First-principles data

crystal	space group	system	method	remark	result
orthorhombic TbDy₂Ru intermetallic	Pnma, no. 62	(021)-oriented surface	r²SCAN	perhaps lowered by a distortion	surface energy 1.14 J/m2
orthorhombic La₁₁Mg₉Co₄ intermetallic	Cmmm, no. 65	-	r²SCAN	-	formation energy -0.05 eV/atom
tetragonal Zr₃GeO₈	I-42m, no. 121	-	Boltzmann equation in r2SCAN	-	share of the lattice thermal conductivity that is tunnelling between modes at 300 K by the Boltzmann equation in r2SCAN 11.24 %; ratio of the best direction's lattice thermal conductivity to the worst's at 300 K by the Boltzmann equation in r2SCAN 1.26; lattice thermal conductivity in its worst direction at 300 K by the Boltzmann equation in r2SCAN 3.77 W/(m K); mean width of the phonons, as a share of their frequency, at 300 K by the Boltzmann equation in r2SCAN 2.33 %; mean lattice thermal conductivity at 300 K by the Boltzmann equation in r2SCAN 4.43 W/(m K); mean lattice thermal conductivity in r2SCAN at 300 K in grains of 20 nm 2.83 W/(m K)
tetragonal Ta₃W₂Mo₄ intermetallic	I4/mmm, no. 139	spin-orbit: if heavy	the bands' velocities (r2SCAN, with PBEsol's spin-orbit correction)	-	plasma energy in r2SCAN, with any correction for spin-orbit coupling 6.35 eV
tetragonal strontium aluminum oxide (Sr₃Al₂O₆)	I4/mmm, no. 139	-	r²SCAN	-	lattice thermal conductivity in its best direction at 300 K by the Boltzmann equation in r2SCAN 10.23 W/(m K)
BaAl4O7	C2/c	-	r²SCAN	without LO-TO splitting	highest zone-center phonon frequency 979 cm-1
LaNi4Rh	Cmmm	-	r2SCAN, for the best-conducting or the mean polarisation	-	energy of the lowest plasmon for the best-conducting or the mean polarisation 8.59 eV
triclinic Bi₃SbO₇	P-1, no. 2	-	HSE06 with independent particles, at long wavelengths	-	long-wave birefringence by independent particles on HSE06's bands 0.075; long-wave refractive index by independent particles on HSE06's bands 2.20
Y4Bi3Te	I4/mmm	wavelength: 555, thickness: 200	PBEsol, for the best-conducting or the mean polarisation	above a zero of ε1 at 0.79 eV that is too damped to count	energy of the lowest plasmon for the best-conducting or the mean polarisation 14.64 eV
BiInS3	P21/m	-	r2SCAN+rVV10	-	lattice thermal conductivity along a at 300 K by the Boltzmann equation in r2SCAN 1.31 W/(m K); lattice thermal conductivity along b at 300 K by the Boltzmann equation in r2SCAN 2.40 W/(m K); lattice thermal conductivity along c at 300 K by the Boltzmann equation in r2SCAN 1.52 W/(m K); free path beyond which half of the heat is carried at 300 K by the Boltzmann equation in r2SCAN 24.2 nm; mean lattice thermal conductivity with one isotope of each element at 300 K by the Boltzmann equation in r2SCAN 1.73 W/(m K); share of the heat-carrying phonons' scattering that is by four-phonon collisions at 300 K by the Boltzmann equation in r2SCAN 9.5 %
rhombohedral scandium titanium sulfide (Sc₄TiS₈)	R-3m, no. 166	-	r²SCAN	-	density 3.01 g/cm³; energy above competing phases 127 meV/atom; cohesive energy 5.31 eV/atom; states at Fermi level 0.06 per eV per atom
monoclinic MgNiP₄O₁₂	C2/c, no. 15	-	r2SCAN+U	-	Debye mean of the sound speeds 4.22 km/s; highest sound speed in any direction 7.47 km/s; lowest sound speed in any direction 3.24 km/s; acoustic impedance of a polycrystal 20.5 MRayl; least lattice thermal conductivity at 300 K by Cahill's model 1.26 W/(m K)
X2-Sc₂SiO₅	-	-	PBE0	without LO-TO splitting	highest zone-center phonon frequency 1025 cm-1
cubic zirconium ruthenium carbide (ZrRu₃C)	Pm-3m, no. 221	-	r²SCAN	-	volume 13.5 Å³/atom
CdGaON	Pca21	-	r2SCAN+rVV10	-	net magnetic moment 0.00 μB/atom
Ca8N5	F-43m	(100) surface	r²SCAN	-	surface energy 0.60 J/m2
orthorhombic LaNiAg intermetallic	Cmcm, no. 63	-	PBEsol	-	net magnetic moment 0.00 μB/atom
Sc2GaSi	P21/m	-	r2SCAN, from the Fermi surface	-	mean plasma frequency 3.58 eV
LiSbO3	R-3	-	r²SCAN	-	calculated band gap 3.80 eV
BaAl(BO3)F2	P-62c	-	r²SCAN	-	lattice thermal conductivity in its best direction at 300 K by the Boltzmann equation in r2SCAN 3.16 W/(m K)
MgCd2Te3	Cc	-	HSE06	-	volume 34.8 Å³/atom
tetragonal magnesium beryllium tin phosphide (MgBeSn₂P₄)	I-4, no. 82	-	AMSET without the carriers' screening of phonons (r2SCAN's bands fitted to HSE06's, with spin-orbit coupling)	-	mobility of holes at 600 K by AMSET 55 cm²/(V s); peak power factor with holes at 600 K by AMSET 36.5 μW/(cm K²); Seebeck coefficient with 10¹⁹ holes per cm³ at 600 K by AMSET 421 μV/K; peak figure of merit with holes at 600 K for an assumed lattice 1.00; mobility of holes at 600 K by AMSET along the second-best axis 57 cm²/(V s); rate at which polar phonons scatter holes in the pure crystal at 600 K 51.5 per ps
BaCuScS3	Cmcm	-	r2SCAN with the gap of HSE06, with independent particles	-	highest principal refractive index at 1310 nm 2.64
orthorhombic dysprosium platinum silicide (DyPt₂Si)	Pnma, no. 62	-	r²SCAN	-	volume 17.4 Å³/atom